compound & functional & remark & share of the Fermi surface area (open sheets) [%] \\
\hline
tetragonal MoB & r2SCAN meta-GGA & not checked against measurements & 99 \\